DFT results

formula	space group	functional	result
TiGeMoO6	P-31c, No. 163	r2SCAN+U shifted to the HSE06 gap	no(589 nm) 2.65; refractive index along the c axis at 589 nm 2.75
NH4Co(HCO2)Cl2	C2/c, No. 15	r2SCAN+U+rVV10 shifted to the HSE06 gap	refractive index n for 589 nm light polarised nearly normal to the b–c plane 1.65; refractive index n along [010] at λ = 589 nm 1.66; refractive index at 589 nm at 7° to the c axis 1.79
Ba2BiAmO6	C2/m, No. 12	r2SCAN shifted to the HSE06 gap	n (E ∥ a, λ = 589 nm) 2.69; refractive index n along [010] at λ = 589 nm 2.88; refractive index along c* at a wavelength of 589 nm 4.51
Ca4NBr5	C2/m, No. 12	r2SCAN+rVV10 shifted to the HSE06 gap	refractive index along c* at a wavelength of 589 nm 1.96; n (E ∥ a, λ = 589 nm) 1.97; refractive index n along [010] at λ = 589 nm 1.97
Cs2CeAs2O6	C2/m, No. 12	r2SCAN+rVV10 shifted to the HSE06 gap	refractive index at 589 nm at 48° to the c axis 1.95; refractive index n along [010] at λ = 589 nm 2.19; refractive index n at 10° from [100] (λ = 589 nm) 2.20
Na2Fe3(PO4)3	C2/c	r2SCAN+U shifted to the HSE06 gap	real part of the refractive index at 589 nm with the electric field 13° off the b axis 1.48; refractive index at 589 nm at 22° to the c axis 1.55; refractive index n at 41° from [100] (λ = 589 nm) 1.78
LiCrP2Se6	C2, No. 5	r2SCAN+rVV10 shifted to the HSE06 gap	refractive index along c* at a wavelength of 589 nm 2.71; n (E ∥ a, λ = 589 nm) 3.27; refractive index n along [010] at λ = 589 nm 3.28
Rb2Au(HF2)F4	I4/mmm, No. 139	r2SCAN shifted to the HSE06 gap	no(589 nm) 1.62; refractive index along the c axis at 589 nm 1.49
Ba2LuCu3O6	P4/mmm, No. 123	r2SCAN shifted to the HSE06 gap	no(589 nm) 2.44; refractive index along the c axis at 589 nm 2.01
C6H15NO8	P21	r2SCAN+rVV10 shifted to the HSE06 gap	refractive index n for 589 nm light polarised nearly normal to the b–c plane 1.52; refractive index n along [010] at λ = 589 nm 1.57; refractive index at 589 nm at 3° to the c axis 1.61
Mn2(CO3)3	P1	r2SCAN+U shifted to the HSE06 gap	refractive index at 589 nm at 61° to the c axis 1.78; real part of the refractive index at 589 nm with the electric field 22° off the b axis 1.97; refractive index at 589 nm at 37° to the c axis 2.20
MnBr2F8	P-1	r2SCAN+rVV10 shifted to the HSE06 gap	real part of the refractive index at 589 nm with the electric field 26° off the b axis 1.60; refractive index at 589 nm at 20° to the c axis 2.15; refractive index n at 40° from [100] (λ = 589 nm) 2.79
Al2Ge2O7	C2/m, No. 12	r2SCAN shifted to the HSE06 gap	refractive index n at 39° from [100] (λ = 589 nm) 1.74; refractive index n along [010] at λ = 589 nm 1.74; refractive index at 589 nm at 27° to the c axis 1.78
Na3Fe2Se4	Pnma	r2SCAN shifted to the HSE06 gap	n (E ∥ a, λ = 589 nm) 2.55; refractive index n along [010] at λ = 589 nm 3.01; refractive index along the c axis at 589 nm 2.51
CsBaVSe4	P21/m, No. 11	r2SCAN+rVV10 shifted to the HSE06 gap	refractive index at 589 nm at 41° to the c axis 2.66; refractive index n along [010] at λ = 589 nm 3.09; refractive index n at 20° from [100] (λ = 589 nm) 3.20
LuI3	R-3, No. 148	r2SCAN shifted to the HSE06 gap + spin-orbit coupling	no(589 nm) 2.21; refractive index along the c axis at 589 nm 2.17
Cs2SrU2S7	I4/mmm, No. 139	r2SCAN+rVV10 shifted to the HSE06 gap	no(589 nm) 2.95; refractive index along the c axis at 589 nm 2.89
Cu3ZnV4O14	P1, No. 1	r2SCAN shifted to the HSE06 gap	refractive index n at 46° from [100] (λ = 589 nm) 1.96; real part of the refractive index at 589 nm with the electric field 44° off the b axis 2.19; refractive index at 589 nm at 32° to the c axis 2.20
NiCo2O6	C2/m, No. 12	r2SCAN+U+rVV10 shifted to the HSE06 gap	refractive index at 589 nm at 36° to the c axis 2.71; refractive index n at 48° from [100] (λ = 589 nm) 3.60; real part of the refractive index at 589 nm with the electric field 15° off the b axis 3.63
C13H13BrN2O5	P21	r2SCAN+rVV10 shifted to the HSE06 gap	refractive index n at 44° from [100] (λ = 589 nm) 1.68; refractive index n along [010] at λ = 589 nm 1.78; refractive index at 589 nm at 40° to the c axis 1.86
Ag2Cu3Cl8	P-1, No. 2	r2SCAN shifted to the HSE06 gap	refractive index at 589 nm at 44° to the c axis 1.87; refractive index n at 40° from [100] (λ = 589 nm) 2.18; real part of the refractive index at 589 nm with the electric field 17° off the b axis 2.74
Sr2MgPaS5	Cmc21, No. 36	r2SCAN shifted to the HSE06 gap	n (E ∥ a, λ = 589 nm) 2.33; refractive index n along [010] at λ = 589 nm 2.31; refractive index along the c axis at 589 nm 2.23
C28H38Br2Cu2N2P2PtS2	P-1, No. 2	r2SCAN+rVV10 shifted to the HSE06 gap	refractive index n at 48° from [100] (λ = 589 nm) 1.77; refractive index at 589 nm at 28° to the c axis 1.86; real part of the refractive index at 589 nm with the electric field 40° off the b axis 2.19
SrFeRhO6	P312, No. 149	r2SCAN+U shifted to the HSE06 gap	no(589 nm) 3.25; refractive index along the c axis at 589 nm 2.91